Computed values

LaCu₂F₆ in C2/m, No. 12 was studied in SevenNet-l3i5 (machine-learned potential), where its softest optical mode frequency at q = 0 (negative if unstable) equals 49.17 cm^-1.

Within r2SCAN+rVV10+SOC, W2TiMoS8 in P3m1 is found to have an electronic density of states near the Fermi level (within about 0.4 eV) of 0.139 states/eV per atom.

Within r2SCAN+SOC, Sb substituting for Se in Cu3AsSe4 in I-42m (1 in 16) is found to have an electronic density of states near the Fermi level (within about 0.4 eV) of 0.360 states/eV per atom.

RaCa₂As₂ (11-20) in P-3m1, No. 164 (7.3 Å thick) was studied in HSE06, where its E_vac − E_VBM equals 3.85 eV.

NaHS (sodium hydrosulfide) in R3m, No. 160 was studied in r2SCAN, where its lattice parameter a equals 4.433 Å and its c equals 8.962 Å.

A two-dimensional (2D) nanosheet of Hf₂S₃Te in Pm, No. 6 (2-layer-thick film) was studied in r2SCAN+D3(BJ) (remark: doubtful), where its E_vac − E_VBM equals 5.15 eV.

Within r2SCAN+rVV10, MoVW2Se8 in P2 is found to have a theoretical density of 7.418 g/cm³, a mean distance to the closest neighbouring atom of 2.468 Å, a lattice parameter a of 5.826 Å, a b of 6.825 Å, a c of 6.460 Å and a lattice parameter β (conventional cell) of 92.37 degrees.

TiHf₂NbC₄ (11-20) in R3m, No. 160 (4.8 Å thick) was studied in r2SCAN, where its surface energy equals 3.79 J/m².

Within PBEsol+SOC, Sc₂HfGa in P4/mmm, No. 123 (remark: doubtful: it includes the strain energy of another functional's geometry) is found to have an E_form of -0.32 eV per atom.

Within r2SCAN+rVV10, SrNi₂F₆ in P-31m, No. 162 is found to have a maximum local spin moment of 1.760 Bohr magnetons.

Within WC, a (10-10) surface slab of Ti₂NiAl₃ (around 9 Å in thickness, indices relative to the ordered structure's axes) is found to have an electronic density of states near the Fermi level (within about 0.2 eV) of 1.005 states/eV per atom, a spin polarization near E_F of -4.85 % and a maximum local spin moment of 0.568 Bohr magnetons.

Nb₄MoNi in P4/mmm, No. 123 was studied in r2SCAN, where its electronic density of states near the Fermi level (within about 0.4 eV) equals 0.963 states/eV per atom.

The Pb_Sn defect in thoreaulite (Ta₂SnO₆) (1 out of 4) was studied in HSE06, where its calculated largest gap near E_F equals 3.270 eV and its calculated energy gap between occupied and unoccupied states equals 3.270 eV.

Within HSE06, VHf₂Se₆ in P-31m, No. 162 is found to have a magnetization M of 0.15 μ_B/atom.

The (10-10) surface of Ca3MnGa3Ge2 in P-62m (6.0 Å film) was studied in PBEsol, where its surface energy equals 1.09 J/m².

The In_Ni⁰ defect (next to 8 Ni and 4 V) in VNi₆In in P4/mmm, No. 123 (32 atoms per supercell) was studied in r2SCAN, where its electronic density of states near the Fermi level (within about 0.4 eV) equals 0.772 states/eV per atom.